Computed values

Calculations on N2H4(ads) → NH2NH(ads) + H(ads) on Mo(110) at a Br precoverage of 3.6 nm⁻² (slab cell with a surface area of 1.12 nm²) with rev-vdW-DF2 (remark: this method missed its lab check on clean surfaces' barriers; any barrier to entering the layer is left out) yield an E_a,app (from the gas-phase reactant) of -1.12 eV. Calculations on the reaction HCOOH* → HCO* + OH* on Ru(0001) precovered with 1.9 (Cp) per nm² (1.59 nm² cell) with optB88-vdW//rev-vdW-DF2 (remark: the same calculation in rev-vdW-DF2 missed its lab check on clean surfaces' barriers; any barrier to entering the layer is left out; a reactant or product has no intact minimum) yield an E_a,app (from the gas-phase reactant) of -0.74 eV. With RPBE//rev-vdW-DF2, we obtain for the surface reaction CH3CH2CH2CH3_ads → CH3CH2CH2CH2_ads + H_ads on single-crystal Ir(211) an E_a,app (from the gas-phase reactant) of 0.72 eV. Calculations on the reaction O2* → 2 O* on Rh(111) precovered with 11.9 O per nm² (1.01 nm² cell) with rev-vdW-DF2 (remark: this method missed its lab check on clean surfaces' barriers; any barrier to entering the layer is left out) yield an E_a,app (from the gas-phase reactant) of 0.05 eV.